Calculated properties

thallium iridium chloride (TlIrCl6) in R-3m was studied in r2SCAN shifted to the HSE06 gap + SOC, where its computed energy difference ΔE (absorption onset minus band gap) equals 0.05 eV, its energy at which direct absorption first reaches 10 per micrometre equals 1.89 eV, its α at 589 nm (direct transitions only) equals 15 per μm and its photovoltaic efficiency limit of a 0.5 μm film from direct optical transitions equals 24.7 %.
the Mo-Pd-Pt compound MoPd4Pt4 in I4/mmm was studied in r2SCAN meta-GGA, where its resistivity–mean free path product along the worst axis equals 10.7 ×10⁻¹⁶ Ω m².
Within r2SCAN meta-GGA, Ta2NiSi2 in C2/m is found to have a ΔEf of -0.67 eV/atom.
MgZn2-type DyOs2 was studied in r2SCAN meta-GGA, where its per-atom electron population of the occupied Dy(5d) states equals 2.2, its occupied Dy 5d band center relative to the Fermi level equals -2.75 eV, its per-atom electron population of the occupied Os(5d) states equals 6.9 and its occupied Os 5d band center relative to the Fermi level equals -3.02 eV.
the V-W compound VW2 in Fmmm was studied in r2SCAN meta-GGA, where its unscreened plasma frequency equals 6.71 eV, its vF,rms equals 6.90 ×10⁵ m/s, its figure of merit ρ0λ equals 8.54 ×10⁻¹⁶ Ω m², its plasma frequency along the direction where it is lowest equals 6.40 eV, its maximum Drude plasma frequency equals 6.94 eV and its resistivity scaling figure of merit ρλ for the best axis equals 8.10 ×10⁻¹⁶ Ω m².
Within r2SCAN+rVV10, YbAuBi in P63mc is found to have a DOS at the Fermi level of 0.25 per eV per atom.
Within r2SCAN meta-GGA, CaGa2O4 (calcium gallate) in Pbcm is found to have a per-atom electron population of the occupied Ga(4s) states of 0.5, an occupied Ga 4s band center relative to the valence band maximum of -5.04 eV, a per-atom electron population of the occupied Ga(4p) states of 0.8, an occupied Ga 4p band center relative to the valence band maximum of -2.97 eV, a per-atom electron population of the occupied O(2p) states of 5.0 and an occupied O 2p band center relative to the valence band maximum of -1.85 eV.
Within r2SCAN meta-GGA, palladium zinc silicide (Pd3Zn2Si) in Cmmm is found to have a per-atom electron population of the occupied Pd(4d) states of 9.4, an occupied Pd 4d band center relative to the Fermi level of -3.83 eV, a per-atom electron population of the occupied Zn(3d) states of 10, an occupied Zn 3d band center relative to the Fermi level of -7.70 eV, a per-atom electron population of the occupied Si(3p) states of 3.0 and an occupied Si 3p band center relative to the Fermi level of -4.73 eV.
nickel iron chloride (NiFeCl5) in C2/c was studied in r2SCAN+U+rVV10, where its ΔEf equals -0.95 eV/atom.
Within r2SCAN+rVV10, RbNaAl2Br8 in R-3 is found to have a per-atom electron population of the occupied Rb(4p) states of 6.0, an occupied Rb 4p band center relative to the valence band maximum of -9.11 eV, a per-atom electron population of the occupied Al(3p) states of 1.6, a per-atom electron population of the occupied Br(4p) states of 5.5 and an occupied Br 4p band center relative to the valence band maximum of -1.22 eV.
Within r2SCAN+rVV10, (H3O)UVO6 in P2_1/c is found to have a bulk modulus of 46 GPa.
the Pd-Pt-Cu compound PdPt7Cu4 in P-3m1 was studied in r2SCAN meta-GGA, where its palladium 4d density of states at the Fermi energy per eV per palladium atom equals 1.45, its platinum 5d density of states at the Fermi energy per eV per platinum atom equals 1.02 and its copper 3d density of states at the Fermi energy per eV per copper atom equals 0.38.